{"formula": "cyclo[CCHCH(O)CHCH]* on Mo(321)", "xc": "rev-vdW-DF2", "shortest bond from adsorbate O to surface Mo [Å]": 2.15, "shortest bond from adsorbate C to surface Mo [Å]": 2.13, "shortest bond from adsorbate H to surface Mo [Å]": 2.12, "O-C bond length within the adsorbate [Å]": 1.50, "longest C-C bond length within the adsorbate [Å]": 1.53, "C-H bond length within the adsorbate [Å]": 1.14}
{"formula": "La-doped wurtzite GaN with La on 8.33% of cation sites", "case": "(0001) film at -3% biaxial strain, one quasi-random Ga44La4N48 cell, single domain", "xc": "LDA", "remark": "not checked against measurements", "elastic constant C11 [GPa]": 337, "elastic constant C12 [GPa]": 172, "elastic constant C13 [GPa]": 127, "elastic constant C33 [GPa]": 384, "elastic constant C44 [GPa]": 70}
{"formula": "tetragonal P4mm PbTiO3(001) ferroelectric capacitor with Pd(001) electrodes under short-circuit boundary conditions", "case": "16 cation planes thick, ending in TiO2 below and PbO above, fcc Pd strained to fit the film, abrupt single-domain model, at the bottom electrode", "xc": "PBEsol with a finer k-mesh on r2SCAN+rVV10 geometries", "remark": "the same calculation in r2SCAN+rVV10 missed its lab check; carriers spilled into the film in r2SCAN+rVV10, so barriers and fields reflect a pinned band edge, not the interface; includes any change in the interface's bonding", "change in the electron barrier on polarization switching (pointing away from the electrode minus toward it) [eV]": 1.06}
{"formula": "initially unpassivated, dimerized germanium (100) in the buckled p(2×2) structure, after adsorbing 3.1 chlorine atoms per nm²", "case": "reaction HCl(g) → Cl(surface) + 1/2 H2(g), 1.28 nm² cell", "xc": "RPBE//r2SCAN+rVV10", "remark": "r2SCAN+rVV10 missed its lab check on metals", "mean reaction energy (from zero up to this coverage) [eV]": -0.89}
{"formula": "SiH4 adsorbed on hydroxylated α-Al2O3(1-102), with 4.1 terminal OH and 4.1 bridging OH per nm²", "case": "coverage 0.82 per nm², intact", "xc": "r2SCAN+rVV10", "shortest bond from adsorbate H to surface Al [Å]": 1.87, "largest change in Si-H bond length on adsorption [Å]": 0.012}
{"formula": "the gas-phase protolysis Cu(Me-amd) + HCl → CuCl + HMe-amd", "case": "HMe-amd: N,N'-dimethylacetamidine, Me-amd: N,N'-dimethylacetamidinate", "xc": "r2SCAN-D4//ωB97X-D3(BJ)", "remark": "the same calculation in ωB97M-V missed its lab check on transition metals' reaction enthalpies", "reaction enthalpy at 298 K [kJ/mol]": -68.0}
{"formula": "XeF2/a-SiO2 with 4.1 surface OH groups per nm²", "case": "coverage 0.69 per nm², intact", "xc": "RPBE-D3//r2SCAN+rVV10", "remark": "the same calculation in r2SCAN+rVV10 missed its lab check; one small patch, and a learned potential made the glass; the surface is metastable, as it has a lower form; at best metastable, as a reacted form is lower in r2SCAN+rVV10", "adsorption energy (negative if bound) [eV]": -0.48}
{"formula": "OH-terminated amorphous Ta2O5 (4.7 OH nm⁻²)", "case": "tricarbonyl(trimethylenemethane)ruthenium adsorbed on a full inhibitor layer of aniline (bound by aniline + OH* → C6H6N* + H2O; 3.9 per nm²), 1.27 nm² cell", "xc": "ωB97M-V//r2SCAN+rVV10", "remark": "not checked against measurements; one patch of a glass that a learned potential made; the slab has a lower form", "molecular adsorption energy (negative if bound) [eV]": -0.63}
{"formula": "gaseous AuMe3(C2Me2)", "case": "C2Me2: 2-butyne", "xc": "ωB97M-V//PBE0-D3(BJ)", "ground-state spin multiplicity": 1}
{"formula": "amorphous indium gallium zinc oxide with an atomic ratio of In:Ga:Zn = 2:2:1", "case": "O atom (bonded to 1 In and 2 Ga at 1.81 to 2.07 Å), defect-free, quenched sample 1", "xc": "LAK on r2SCAN geometries", "remark": "such values missed their lab check; a learned potential made the glass", "quadrupole coupling C_Q of ¹⁷O [MHz]": 5.30}
{"formula": "perovskite superlattice with SrTiO3 and BaTiO3 layered parallel to the (110) plane", "case": "3 and 1 cation planes in turn, stress-free, space group Pm, pseudocubic axes a ≤ b", "xc": "LDA", "remark": "not checked against measurements; functionals disagree on how polar it is; omits the quantum motion that keeps real SrTiO3 non-polar", "mean polar displacement of Ti along a [Å]": 0.029, "mean polar displacement of Ti along b [Å]": 0.029, "mean polar displacement of Ti along c [Å]": 0.026}
{"formula": "Si0.5Ge0.5(100)-(2×1), with one H on each dimer atom", "case": "reaction Si-H* + GaMe3 → Si-GaMe2* + CH4 (ligand exchange on a hydrogen-ended surface), 1.22 nm² cell", "xc": "ωB97M-V//r2SCAN+rVV10", "remark": "not checked against measurements; one random arrangement of the alloy", "activation barrier (from the adsorbed state) [eV]": 1.40, "transition-state energy (relative to the separated reactants) [eV]": 0.87, "reverse barrier (from the adsorbed products) [eV]": 1.96, "overall barrier (largest rise from any state to a later one, desorption included) [eV]": 1.40}
{"formula": "the reaction N2H4* → 2 NH2* on Rh(111) precovered with 1.3 acac per nm²", "case": "1.57 nm² cell, acac: acetylacetonate", "xc": "r2SCAN+rVV10//rev-vdW-DF2", "remark": "the same calculation in rev-vdW-DF2 missed its lab check on clean surfaces' barriers; the slab's lower magnetic state isn't used", "activation barrier from the adsorbed reactant [eV]": 0.61, "reverse activation barrier from the separately adsorbed products [eV]": 1.84}
{"formula": "hexagonal La2O3", "sg": "P-3m1", "case": "Hf on La's site, in its lowest form at each charge", "xc": "r2SCAN", "remark": "not checked against measurements", "lowest principal value of the elastic dipole (positive if it expands the crystal) (charge +1, Fermi level at the valence band top) [eV]": -7.4, "middle principal value of the elastic dipole (positive if it expands the crystal) (charge +1, Fermi level at the valence band top) [eV]": -7.4, "highest principal value of the elastic dipole (positive if it expands the crystal) (charge +1, Fermi level at the valence band top) [eV]": 2.6}
{"formula": "gaseous GeF(OH)", "case": "name: fluoro(hydroxo)germanium", "xc": "ωB97M-V//ωB97X-D3(BJ)", "ground-state spin multiplicity": 1}
{"formula": "diamond cubic Si", "sg": "Fd-3m", "case": "interstitial Mo, charge +1, spin 1/2, about C3v symmetry, nucleus: Si with 4 Si at 2.34 to 2.46 Å and 1 Mo at 2.44 Å, 2.44 Å from the atom with the most spin, mean of 3 alike", "xc": "PBEsol on HSE06 geometries", "remark": "sensitive to the k-mesh", "net spin on the atom (in its Voronoi cell) [electrons]": 0.017}